formula & symmetry & system & theory & remark & substitution energy [eV] \\
\hline
WMoSeTe3 & P3m1 & I substituting for Te (site 2 of 3), 1 in 12 & GGA-PBE & doubtful: it includes the strain energy of another functional's geometry & 1.04 \\
TaMoS$_2$Se$_2$ & No. 156 & Sb$_{\mathrm{Se}}$ defect (next to 3 Mo), 1 in 8 & DFT-LDA & doubtful: it includes the strain energy of another functional's geometry & 1.80 \\
In$_5$Al$_2$P$_7$ & No. 8 & Hg$_{\mathrm{Al}}$ defect (site 1 of 2), 1 in 6 & SevenNet-l3i5+D3(BJ) (machine-learned potential) & - & 1.50 \\
MoRu$_2$Al & No. 225 & In$_{\mathrm{Al}}$ defect, 1 in 8 & r²SCAN & doubtful & 1.93 \\
CuCrBr$_4$ & No. 10 & S$_{\mathrm{Br}}$ defect (next to 1 Cr and 2 Cu), 1 in 16 & MACE-MPA-0 (machine-learned potential) & doubtful: it includes the strain energy of another functional's geometry & 0.63 \\
Y$_2$ScInN$_4$ & No. 99 & S$_{\mathrm{N}}$ defect (next to 4 In, 1 Sc and 1 Y), 1 in 16 & GGA-PBEsol & - & 0.39 \\
GaAl3N4 & Pm & Zn substituting for Al (site 2 of 6), 1 in 12 & DFT-LDA & doubtful: it includes the strain energy of another functional's geometry & 4.55 \\
TaWN$_2$ & No. 25 & Cl$_{\mathrm{N}}$ defect (next to 4 Ta and 2 W), 1 in 16 & PET-OMat-S (machine-learned potential) & - & 5.57 \\
wolfram (W) & No. 229 & Zn$_{\mathrm{W}}$ defect, 1 in 32 & rev-vdW-DF2 & doubtful: it includes the strain energy of another functional's geometry & 1.17 \\
HfZrCN & R3m & W substituting for Zr, 1 in 7 & vdW-DF-cx & doubtful: it includes the strain energy of another functional's geometry & 2.88 \\
scotlandite (lead(II) sulfite) & - & Tl$_{\mathrm{Pb}}$ defect, 1 in 6 & MACE-MPA-0 (machine-learned potential) & - & 0.97 \\
Mg$_2$Pt$_3$O$_8$ & No. 166 & Bi$_{\mathrm{Mg}}$ defect, 1 in 4 & GGA-PBE & doubtful: it includes the strain energy of another functional's geometry & 4.20 \\
YSc$_5$In$_2$N$_8$ & No. 160 & C$_{\mathrm{N}}$ defect (site 7 of 8), 1 in 24 & SevenNet-0+D3(BJ) (machine-learned potential) & - & 2.23 \\
WSnSe$_4$ & No. 187 & Cr$_{\mathrm{W}}$ defect, 1 in 4 & DFT-LDA & doubtful: it includes the strain energy of another functional's geometry & 0.50 \\
MgGePb$_2$N$_4$ & No. 82 & Li$_{\mathrm{Ge}}$ defect, 1 in 4 & GGA-PBEsol & - & 1.02 \\
α-silver gallate & - & S$_{\mathrm{O}}$ defect, 1 in 14 & r²SCAN & - & 2.92 \\
BaTaO3 & Pm-3m & Lu substituting for Ba, 1 in 8 & PET-OMAD-S (machine-learned potential) & - & 2.80 \\
Ag$_3$Cu$_3$N$_2$ & No. 115 & Mg$_{\mathrm{Ag}}$ defect (site 2 of 2), 1 in 12 & DFT-LDA & doubtful: it includes the strain energy of another functional's geometry & -1.26 \\
Al3PAs2 & I-4m2 & Ga substituting for Al (next to 4 As), 1 in 15 & r²SCAN & - & 0.37 \\
WMoSe$_4$ & No. 187 & Re$_{\mathrm{Mo}}$ defect, 1 in 4 & PBE+D3(BJ) & - & 1.74 \\
VOF & R-3m & Pb substituting for V, 1 in 8 & GGA-PBEsol & - & 2.43 \\
tricesium hexafluoroaluminate (Cs$_3$AlF$_6$) & No. 225 & O$_{\mathrm{F}}$ defect, 1 in 24 & SevenNet-0 (machine-learned potential) & - & 3.95 \\
TaVC & P3m1 & B substituting for C, 1 in 9 & GGA-PBE & - & 0.81 \\
TaCd$_3$ & No. 123 & Ti$_{\mathrm{Ta}}$ defect, under +0.5% of biaxial strain in the (001) plane, 1 in 8 & GGA-PBEsol & - & -1.09 \\